rhombohedral La-Mg-Ga compound La4MgGa2 (R-3m, No. 166) was studied in r²SCAN, where its ε_1 at 633 nm equals 1.4 and its imaginary dielectric function ε_2(633 nm) equals 19.